{"compound": "zinc-blende AlP", "space_group": "F-43m", "system": "uniaxial strain ∥ [111]: +3.6%, transverse dimensions constant", "observed": "unstrained AlP (F-43m): electronic permittivity 7.56; unstrained AlP (zincblende, F-43m): refractive index 3 (300 K)", "method": "r2SCAN meta-GGA", "lowest optical phonon frequency at Γ (imaginary shown as negative) [cm⁻¹]": 410.6, "average ε_∞": 7.394, "n_∞ (orientational average)": 2.719, "optical anisotropy Δn (n_e − n_o)": 0.045}
{"compound": "CaMgIn2", "space_group": "Fm-3m", "method": "SevenNet-l3i5 (machine-learned potential)", "aggregate compressional wave velocity V_P [km s⁻¹]": 3.129, "transverse wave speed c_T in a polycrystalline solid [km s⁻¹]": 1.175, "Debye characteristic temperature from elastic data [K]": 134.6}
{"compound": "ordered Mg0.2Cd0.4Hg0.4S", "space_group": "R3m", "method": "PET-OMat-S (machine-learned potential)", "cell volume per atom [Å³/atom]": 25.8}
{"compound": "PdF4", "space_group": "Fdd2", "system": "+0.8% biaxial strain in the (001) plane", "method": "r2SCAN meta-GGA", "theoretical E_g [eV]": 1.28}